| compound | symmetry | case | method | remark | surface energy per unit area [J/m^2] |
|---|---|---|---|---|---|
| rock-salt LiCl | Fm-3m | (110) surface, 14.3 Å film | DFT-PBEsol | - | 0.4 |
| Ca2SnO4 | Pbam | (010) surface, 4.8 Å film | rigid-ion Morse (force field) | - | 1.5 |
| VScGe₂ (100) | Pmn2₁ | film thickness 3.7 Å | PET-OMat-S (machine-learned potential) | - | 1.2 |
| MoW₂Si₆ (001) | C222 | film thickness 6.6 Å | WC | doubtful: it includes the strain energy of another functional's geometry | 2.4 |
| L11 CuNi (10-10) | - | film thickness 5.6 Å | DFT-PBEsol | doubtful: it includes the strain energy of another functional's geometry | 2.4 |
| Al₂Mg (0001) | P-3m1 | film thickness 14.3 Å | DFT-PBEsol | - | 1.1 |
| NiHfSi₂ (100) | Pmn2₁ | film thickness 5.7 Å | vdW-DF | doubtful: it includes the strain energy of another functional's geometry | 1.2 |
| MoN (11-20) | P6₃/mmc | film thickness 7.1 Å | DFT-PBEsol | - | 2.7 |
| AgCoSi₄ (11-20) | R-3m | film thickness 5.7 Å | SevenNet-0 (machine-learned potential) | - | 0.8 |
| NbTiC₂ (110) | P4/mmm | film thickness 6.6 Å | DFT-PBEsol | - | 1.7 |
| TaHfO₄ (101) | P4/mmm | film thickness 5.8 Å | SevenNet-l3i5 (machine-learned potential) | - | 0.8 |
| AgMg3 | P63/mmc | (0001) surface, 7.3 Å film | DFT-PBEsol | - | 0.8 |
| Al₂Li₃ (0001) | R-3m | film thickness 18.8 Å | DFT-r2SCAN | doubtful: it includes the strain energy of another functional's geometry | 2.1 |
| ε-Ti₂N (100) | P4₂/mnm | film thickness 12.4 Å | SevenNet-l3i5 (machine-learned potential) | - | 1.9 |
| Mg₂Li₃ (100) | C2/m | film thickness 21.6 Å | PBE+D3(BJ) | doubtful: it includes the strain energy of another functional's geometry | 1.0 |
| CoIrSi₄ (101) | P4/mmm | film thickness 12.8 Å | PET-OMAD-S (machine-learned potential) | - | 1.3 |